DFT results

gas-phase dissociation SeCl(OSiMe3)⁺ → SeCl + OSiMe3⁺ (rearranged) | ωB97M-V//ωB97X-D3(BJ) (remark: not checked against measurements) | dissociation energy at 0 K: 0.58 eV
gas-phase dissociation SePhCl⁻ → SeCl⁻ + Ph | ωB97M-V//ωB97X-D3(BJ) (remark: not checked against measurements) | dissociation energy at 0 K: 2.40 eV
gas-phase dissociation NbPhCl4⁻ → NbCl4⁻ + Ph | ωB97M-V//ωB97X-D3(BJ) (remark: not checked against measurements) | dissociation energy at 0 K: 2.36 eV
the gas-phase dissociation CrO2(OH)(OiPr)⁻ → CrO2(OH)⁻ + OiPr | ωB97M-V//ωB97X-D3(BJ) (remark: not checked against measurements; the double hybrid and the other functionals disagree) | dissociation energy at 0 K: 3.02 eV